DFT results

Compound & Case & Method & Result \\
\hline
third intermediate in the aqueous cleavage of the Si-O bond of Si(OSiH3)(OH)2-OH (a cluster model of SiO2) by HF & 3 further explicit waters, etchant at 1 mol/L, associative path; at this point: adduct & ωB97M-V/SMD//B3LYP-D4 & Wiberg bond order (WBO) of the silicon–oxygen bond to the leaving group 0.41; IAO atomic charge at the Si centre 1.92 e; q$_{IAO}$(leaving O) -0.72 e; WBI(Si–F, new bond) 0.50 \\
second intermediate in the aqueous cleavage of the Si-O bond of Si(OH)2F-OSiH3 (a cluster model of SiO2) by H2O2 (keeping its O-O bond) & 3 further explicit waters, etchant at 1 mol/L, associative path; at this point: adduct & ωB97M-V/SMD//B3LYP-D4 & Wiberg bond order (WBO) of the silicon–oxygen bond to the leaving group 0.39; IAO atomic charge at the Si centre 1.92 e; q$_{IAO}$(leaving O) -0.85 e \\
third transition state in the aqueous cleavage of the Si-O bond of Si(OSiH3)2F-OSiH3 (a cluster model of SiO2) by HF with H3PO4 & 3 further explicit waters, etchant at 1 mol/L, its parts already together, associative path; at this point: Si-O breaks & ωB97M-V/SMD//B3LYP-D4 & Wiberg bond order (WBO) of the silicon–oxygen bond to the leaving group 0.28; IAO atomic charge at the Si centre 1.99 e; q$_{IAO}$(leaving O) -0.86 e \\
second reaction intermediate (IM2) in the aqueous-phase Si–O scission of the SiO$_{2}$ model cluster Si(OH)$_{2}$F-OSi(OH)$_{3}$ by HF & 3 further explicit waters, etchant at 1 mol/L, associative path; at this point: adduct & ωB97M-V/SMD//B3LYP-D4 & Wiberg bond order (WBO) of the silicon–oxygen bond to the leaving group 0.40; IAO atomic charge at the Si centre 1.99 e; q$_{IAO}$(leaving O) -0.88 e \\